First-principles data

## BiSbTeSe2, 2D sheet
DFT (PBE) results
energy of mixing from BiSbTe3 and BiSbSe3 as such sheets: 21.17 meV/atom

## Bi2Sb2Te5Se, 2D sheet
hybrid DFT (HSE06) results
remark: doubtful: it includes the strain energy of another functional's geometry
energy of mixing from BiSbTe3 and BiSbSe3 as such sheets: 4.385 meV/atom